Simulation summary

[HISS] near-interface C dangling bond with three Si back-bonds at SiO2/4H-SiC(1-100), 0.4 Å into the 4H-SiC from interface 1 (remark: one site in one model; shallow levels aren't counted): stable charge with the Fermi level at the VBM of 4H-SiC = 0.00 e, stable charge with the Fermi level at the CBM of 4H-SiC = -1 e